Simulation summary

Q: What does r2SCAN+rVV10 give for a top Zn atom (originally bonded to 4 F and 1 O) carrying 2 PEt3 on surface-fluorinated wurtzite ZnO(10-10), θ(F) = 11.9 nm⁻² (surface area of 1.34 nm² per cell) (remark: a state may be metastable; crowded by its periodic images; the surface is metastable, as it has a lower form)?
A: The Bader charge of the Zn atom is 1.05 e, the total Bader charge of the ligands is 0.64 e, the outward displacement of the Zn atom is 1.67 Å, the length of the Zn atom's shortest bond to the surface is 2.00 Å and the number of the Zn atom's remaining bonds to the surface is 2.